First-principles data

According to r2SCAN+D3(BJ)-ATM, the (11-20) surface of Mg4Pd3Au (R-3m, no. 166) (11.2 Å film) has a γ_surf of 1.31 J m⁻².
According to HSE06, a substitutional Nb impurity at the vanadium site (Nb_V) in LaVO4 (P2_1/c, no. 14) (1 in 4) has an a of 6.794 Å, a b of 7.318 Å, a cell length c of 8.295 Å, a mean dopant-site bond length (CN = 4) of 1.841 Å and a per-atom volume change ΔV/V0 of 1.729 %.
According to HSE12+SOC, the (010) surface of Cd2ZnS2Te (Imm2, no. 44) (4.2 Å film) has an electron affinity (EA) of 3.09 eV.
At the HSE06+D3(BJ) level, a substitutional Sb impurity at the Sn site (Sb_Sn) (site 4 of 4) in Sn4S6SeTe (P3m1, no. 156) (1 in 16) shows a near-Fermi-level density of states (DOS, window half-width ≈ 0.4 eV) of 0.107 states/eV per atom.
According to PET-MAD-S 1.6 (machine-learned potential), the (100) surface of Ca2IrPdZn (Imm2) (6.2 Å film) has a γ_surf of 1.29 J m⁻².
In experiments on undoped SiO2 (phase not stated), the band gap is 9.0 eV (indirect). According to HSE06, a substitutional N impurity at the O site (N_O) (site 2 of 4) in JBW-type SiO2 (1 in 24) has a theoretical largest energy gap near the Fermi level of 3.425 eV, a theoretical energy gap between occupied and unoccupied states of 2.872 eV, a total magnetization of the cell of 1 μ_B and a maximum site-projected spin moment of 0.610 μ_B.
At the PBEsol level, SrIrSi (P4/nmm) shows an E_f of -0.76 eV/atom.
At the HSE06 level, Y2CoAg (P4/mmm, no. 123) shows a near-Fermi-level density of states (DOS, window half-width ≈ 0.2 eV) of 0.513 states/eV per atom, a spin polarisation near the Fermi level of 11.32 % and a maximum site-projected spin moment of 1.627 μ_B.
At the rVV10 level, a substitutional Bi impurity at the Pt site (Bi_Pt) in 1T-PtSe2 (P-3m1, no. 164) (1 in 9) (remark: doubtful: it relaxed to a cell whose proportions differ from the given one's by over 8%) shows an energy of substitution of 1.19 eV.
At the r²SCAN level, PtPd8Sn2 (Immm, no. 71) shows a near-Fermi-level density of states (DOS, window half-width ≈ 0.4 eV) of 0.543 states/eV per atom.
At the HSE06 level, the (110) surface of La5Ga2 (Ibam, no. 72) (14.0 Å film) shows a theoretical energy gap of 0.00 eV.
According to rSCAN, EuGe2-type BaSi2 has a near-Fermi-level density of states (DOS, window half-width ≈ 0.4 eV) of 0.308 states/eV per atom.
At the MACE-MPA-0 (machine-learned potential) level, Sc4Ge2O (I4/mmm) (remark: without LO-TO splitting) shows an ω_max(Γ) of 517 1/cm.
At the r²SCAN level, Fe3Ni2Pt4 (Imm2, no. 44) (remark: doubtful: it includes the strain energy of another functional's geometry) shows a ΔH_mix relative to Fe5Pt4 (I4/mmm) and Ni5Pt4 (I4/mmm) of -79.03 meV per atom.
At the HSE12 level, Ga4Te2SeS (Pm, no. 6) (remark: doubtful: it includes the strain energy of another functional's geometry) shows a ΔH_mix relative to Ga2TeS (P2/m) and Ga2TeSe (P2/m) of 3.107 meV per atom.
According to r²SCAN, the (100) surface of V5Cr (Cmmm, no. 65) (10.4 Å film) has a mean NN distance of 2.443 Å, a slab thickness between the outermost nuclei of 7.990 Å and a smallest interatomic separation of 2.342 Å.